Calculated properties

crystal	case	theory	remark	¹⁷O quadrupole coupling constant (C_Q) [MHz]
a-InGaZnO4	O atom (bonded to 2 Ga and 1 Zn at 1.87 to 1.96 Å), defect-free, quenched sample 8	HSE06 on r2SCAN geometries	such values missed their lab check; a learned potential made the glass	5.17